With r²SCAN-D4//ωB97X-D3(BJ), we obtain for V(O)H$_{2}$⁻ formation by electron attachment to gas-phase V(O)H$_{3}$ with loss of a neutral hydrogen atom (remark: not checked against measurements) a thermochemical threshold energy at 0 K of 0.47 eV.